First-principles data

compound	space group	theory	result
indium tin oxide (In$_{7}$SnO$_{12}$)	No. 148	r2SCAN	phonon-limited resistivity at 300 K along the best direction in r2SCAN 12.74 μΩ cm
intermetallic LiAl$_{7}$	No. 225	r2SCAN	phonon-limited resistivity at 300 K along the best direction in r2SCAN 4.81 μΩ cm; ratio of the highest to the lowest resistivity by direction in r2SCAN 1.00; phonon-limited resistivity at 77 K by Ziman's formula in r2SCAN 0.42 μΩ cm; rise of the phonon-limited resistivity with temperature at 300 K in r2SCAN 0.402 % per K; Drude lifetime of the electrons at 300 K in r2SCAN 12.5 fs; plasma energy in r2SCAN 9.03 eV
intermetallic DyScHfRu$_{3}$	No. 99	r2SCAN	phonon-limited resistivity at 300 K along the best direction in r2SCAN 5.45 μΩ cm; ratio of the highest to the lowest resistivity by direction in r2SCAN 1.13; phonon-limited resistivity at 77 K by Ziman's formula in r2SCAN 0.93 μΩ cm; rise of the phonon-limited resistivity with temperature at 300 K in r2SCAN 0.359 % per K; Drude lifetime of the electrons at 300 K in r2SCAN 23.8 fs; plasma energy in r2SCAN 6.03 eV
Ti6C5	C2/m	r2SCAN	phonon-limited resistivity at 300 K along the best direction in r2SCAN 14.23 μΩ cm
TbAlB4	Cmmm	r2SCAN	phonon-limited resistivity at 300 K along the best direction in r2SCAN 6.39 μΩ cm; ratio of the highest to the lowest resistivity by direction in r2SCAN 3.19; phonon-limited resistivity at 77 K by Ziman's formula in r2SCAN 0.65 μΩ cm; rise of the phonon-limited resistivity with temperature at 300 K 0.535 % per K; Drude lifetime of the electrons at 300 K in r2SCAN 23.6 fs; plasma energy in r2SCAN 4.30 eV
DyAs	Fm-3m	r2SCAN	phonon-limited resistivity at 300 K along the best direction in r2SCAN 29.68 μΩ cm; ratio of the highest to the lowest resistivity by direction in r2SCAN 1.00; phonon-limited resistivity at 77 K by Ziman's formula 4.13 μΩ cm; rise of the phonon-limited resistivity with temperature at 300 K in r2SCAN 0.365 % per K; Drude lifetime of the electrons at 300 K in r2SCAN 40.3 fs; plasma energy in r2SCAN 2.02 eV
vanadium molybdenum nitride (V$_{2}$MoN$_{3}$)	No. 189	r2SCAN	phonon-limited resistivity at 300 K along the best direction in r2SCAN 10.71 μΩ cm; ratio of the highest to the lowest resistivity by direction in r2SCAN 1.27; phonon-limited resistivity at 77 K by Ziman's formula 0.35 μΩ cm; rise of the phonon-limited resistivity with temperature at 300 K in r2SCAN 0.517 % per K; Drude lifetime of the electrons at 300 K in r2SCAN 22.0 fs; plasma energy in r2SCAN 4.22 eV
calcium platinum gold boride (CaPt$_{2}$AuB)	No. 107	r2SCAN	phonon-limited resistivity at 300 K along the best direction in r2SCAN 25.79 μΩ cm
Ti8C4Bi	C2/m	r2SCAN	phonon-limited resistivity at 300 K along the best direction in r2SCAN 29.21 μΩ cm
intermetallic Pd$_{3}$Au$_{2}$Cd	No. 129	r2SCAN	phonon-limited resistivity at 300 K along the best direction in r2SCAN 5.00 μΩ cm
lithium platinum arsenide (Li$_{2}$PtAs)	No. 216	r2SCAN	phonon-limited resistivity at 300 K along the best direction in r2SCAN 49.42 μΩ cm; ratio of the highest to the lowest resistivity by direction in r2SCAN 1.00; phonon-limited resistivity at 77 K by Ziman's formula in r2SCAN 11.06 μΩ cm; rise of the phonon-limited resistivity with temperature at 300 K in r2SCAN 0.344 % per K; Drude lifetime of the electrons at 300 K in r2SCAN 2.8 fs; plasma energy in r2SCAN 5.91 eV
sodium yttrium bismuth telluride (NaY$_{4}$BiTe$_{4}$)	No. 166	r2SCAN	phonon-limited resistivity at 300 K along the best direction in r2SCAN 41.73 μΩ cm; ratio of the highest to the lowest resistivity by direction in r2SCAN 12.10; phonon-limited resistivity at 77 K by Ziman's formula in r2SCAN 12.05 μΩ cm; rise of the phonon-limited resistivity with temperature at 300 K in r2SCAN 0.346 % per K; Drude lifetime of the electrons at 300 K in r2SCAN 8.5 fs; plasma energy in r2SCAN 3.09 eV
intermetallic Ti$_{2}$ReOs	No. 225	r2SCAN	phonon-limited resistivity at 300 K along the best direction in r2SCAN 8.32 μΩ cm; ratio of the highest to the lowest resistivity by direction in r2SCAN 1.00; phonon-limited resistivity at 77 K by Ziman's formula in r2SCAN 1.00 μΩ cm; rise of the phonon-limited resistivity with temperature at 300 K in r2SCAN 0.382 % per K; Drude lifetime of the electrons at 300 K in r2SCAN 13.7 fs; plasma energy in r2SCAN 6.55 eV
tungsten rhenium carbide (WRe$_{3}$C$_{2}$)	No. 187	r2SCAN	phonon-limited resistivity at 300 K along the best direction in r2SCAN 15.82 μΩ cm; ratio of the highest to the lowest resistivity by direction in r2SCAN 1.20; phonon-limited resistivity at 77 K by Ziman's formula in r2SCAN 1.89 μΩ cm; rise of the phonon-limited resistivity with temperature at 300 K in r2SCAN 0.402 % per K; Drude lifetime of the electrons at 300 K in r2SCAN 18.1 fs; plasma energy in r2SCAN 4.02 eV
BeZrBC	No. 164	r2SCAN	phonon-limited resistivity at 300 K along the best direction in r2SCAN 30.82 μΩ cm; ratio of the highest to the lowest resistivity by direction in r2SCAN 1.00; phonon-limited resistivity at 77 K by Ziman's formula in r2SCAN 1.77 μΩ cm; rise of the phonon-limited resistivity with temperature at 300 K 0.515 % per K; Drude lifetime of the electrons at 300 K in r2SCAN 10.5 fs; plasma energy in r2SCAN 3.89 eV
intermetallic ScHfOs$_{2}$	No. 225	r2SCAN	phonon-limited resistivity at 300 K along the best direction in r2SCAN 5.61 μΩ cm; ratio of the highest to the lowest resistivity by direction in r2SCAN 1.00; phonon-limited resistivity at 77 K by Ziman's formula in r2SCAN 0.86 μΩ cm; rise of the phonon-limited resistivity with temperature at 300 K in r2SCAN 0.364 % per K; Drude lifetime of the electrons at 300 K 21.3 fs; plasma energy in r2SCAN 6.40 eV
lithium rhodium arsenide (Li$_{2}$Rh$_{3}$As)	No. 129	r2SCAN	phonon-limited resistivity at 300 K along the best direction in r2SCAN 7.51 μΩ cm
ZnGaAl	P3m1	r2SCAN	phonon-limited resistivity at 300 K along the best direction in r2SCAN 5.81 μΩ cm; ratio of the highest to the lowest resistivity by direction in r2SCAN 1.13; phonon-limited resistivity at 77 K by Ziman's formula in r2SCAN 1.19 μΩ cm; rise of the phonon-limited resistivity with temperature at 300 K in r2SCAN 0.353 % per K; Drude lifetime of the electrons at 300 K in r2SCAN 5.9 fs; plasma energy in r2SCAN 11.50 eV
ZnAl6Si2	C2/m	r2SCAN	phonon-limited resistivity at 300 K along the best direction in r2SCAN 7.09 μΩ cm; ratio of the highest to the lowest resistivity by direction in r2SCAN 1.14; phonon-limited resistivity at 77 K by Ziman's formula in r2SCAN 0.99 μΩ cm; rise of the phonon-limited resistivity with temperature at 300 K in r2SCAN 0.376 % per K; Drude lifetime of the electrons at 300 K in r2SCAN 6.5 fs; plasma energy in r2SCAN 10.08 eV
ruthenium osmium silicide (Ru$_{3}$OsSi$_{4}$)	No. 166	r2SCAN	phonon-limited resistivity at 300 K along the best direction in r2SCAN 4.27 μΩ cm
AlB2-type VB$_{2}$	-	r2SCAN	phonon-limited resistivity at 300 K along the best direction in r2SCAN 6.42 μΩ cm; ratio of the highest to the lowest resistivity by direction in r2SCAN 1.43; phonon-limited resistivity at 77 K by Ziman's formula in r2SCAN 0.31 μΩ cm; rise of the phonon-limited resistivity with temperature at 300 K 0.494 % per K; Drude lifetime of the electrons at 300 K in r2SCAN 16.0 fs; plasma energy in r2SCAN 6.16 eV
yttrium hafnium nitride (Y$_{5}$HfN$_{6}$)	No. 12	r2SCAN	phonon-limited resistivity at 300 K along the best direction in r2SCAN 16.51 μΩ cm
MoZnGa2	I4/mmm, no. 139	r2SCAN	phonon-limited resistivity at 300 K along the best direction in r2SCAN 10.84 μΩ cm; ratio of the highest to the lowest resistivity by direction in r2SCAN 1.40; phonon-limited resistivity at 77 K by Ziman's formula in r2SCAN 1.44 μΩ cm; rise of the phonon-limited resistivity with temperature at 300 K in r2SCAN 0.387 % per K; Drude lifetime of the electrons at 300 K in r2SCAN 78.9 fs; plasma energy in r2SCAN 2.15 eV
VTi$_{4}$B$_{4}$C$_{3}$	No. 164	r2SCAN	phonon-limited resistivity at 300 K along the best direction in r2SCAN 15.74 μΩ cm; ratio of the highest to the lowest resistivity by direction in r2SCAN 1.58; phonon-limited resistivity at 77 K by Ziman's formula in r2SCAN 1.03 μΩ cm; rise of the phonon-limited resistivity with temperature at 300 K in r2SCAN 0.493 % per K; Drude lifetime of the electrons at 300 K in r2SCAN 12.5 fs; plasma energy in r2SCAN 4.34 eV